DFT results

1. niobium: r2SCAN mean linear thermal expansivity at 1000 K 8.9 10⁻⁶/K, mean linear thermal expansivity at 1300 K 9.1 10⁻⁶/K
2. double perovskite barium nickel tungstate: r2SCAN+U mean linear thermal expansivity at 1000 K 11.9 10⁻⁶/K, mean linear thermal expansivity at 1300 K 12.0 10⁻⁶/K